Computed values

diamond-cubic Ge (Fd-3m), Bi on Ge's site next to a vacancy of Ge, at the measured lattice, charge 0, spin 1/2, about Cs symmetry, nucleus: Ge with 4 Ge at 2.45 to 2.46 Å, 4.18 Å from the atom with the most spin, mean of 2 alike | HSE06 hybrid DFT (remark: probably depends on the cell's size; sensitive to the k-mesh; rough, as it's sensitive to the k-mesh; the isotropic part lacks core polarization) | isotropic ⁷³Ge hyperfine coupling a: -3.97 MHz | axial ⁷³Ge hyperfine coupling b (A∥ = a + 2b): -2.04 MHz
α-cristobalite SiO2(101) with 4.9 single silanols per nm², band of the O-H stretch of hydrogen-bonded OH bonded to Hf and Si (one mode per cell) at the reacting site after the step O-HfCl3* + H2 → O-HfHCl2* + HCl (earlier: HfCl4 binds at O-H and loses Cl as HCl), 1.6 nm² cell | HSE06-D3(BJ) (remark: such values missed their lab check in r2SCAN+rVV10; the product may have lower forms) | harmonic wavenumber: 3659 cm-1
reaction Si(CH3)3(OCH(CH2N(CH3)2)(CH3))* → Si(CH3)2(OCH(CH2N(CH3)2)(CH3))* + CH3* on Ni(111) | optB88-vdW//rev-vdW-DF2 (remark: not checked against measurements) | reaction energy (each species adsorbed separately): -0.32 eV
fluorinated wurtzite ZnO(10-10) with 11.9 F/nm², ligand transfer F* + WCl6 → Cl* + WFCl5, which hands Cl to a top Zn atom (originally bonded to 4 F and 1 O), surface unit cell of 1.34 nm² | HSE06-D3(BJ)//r2SCAN+rVV10 (remark: not checked against measurements; the surface is metastable, as it has a lower form) | adsorption energy before reaction (negative if bound): -0.69 eV | reaction energy (from the separated reactants to the separated products): -0.77 eV | reaction energy (from the separated reactants to the adsorbed products, before desorption): -0.95 eV | desorption energy of the gaseous product: 0.18 eV
V_SiH_2 complex near the SiO2/Si0.75Ge0.25(001) interface with the Si0.75Ge0.25 strained to Si, Si0.75Ge0.25 side of interface 1, d = 0.9 Å | HSE06 hybrid DFT (remark: one site in one model; this method missed its lab check) | isotropic Si-29 hyperfine coupling of the atom with the most spin (charge state +1): -273.4 MHz
GaN (P6_3mc, #186), ordered alloy with silicon at a site fraction x = 1/8 on the gallium sublattice, wurtzite phase, neutral Ga7SiN8 cell with P3m1 symmetry | RPBE | mean lattice constant a (of the host's cell): 3.236 Å | mean lattice constant c (of the host's cell): 5.287 Å
vacant oxygen site near the boundary between amorphous SiO2 and the (010) face of β-phase Ga2O3, site in the amorphous SiO2 film, 4.3 Å off interface 1, CN = 2 (Si) | HSE06 hybrid DFT (remark: one site in one model) | net spin moment (charge state +1): 1 μB | shortest distance across the vacancy, Si-Si (charge state +1): 2.74 Å | largest Hirshfeld spin of one atom, on Si (charge state +1): 0.32 μB
dissociative step H2* → 2 H* on the Ir(111) slab precovered to 2.5 Me-amd nm⁻², 1.61 nm² cell, Me-amd: N,N'-dimethylacetamidinate | rev-vdW-DF2 (remark: this method missed its lab check on clean surfaces' barriers; the saddle is mainly another motion than the bond's breaking; the clean surface's cell may differ in width; the clean surface's value is doubtful) | energy of the transition state less that on the clean surface, both relative to the gas: 0.12 eV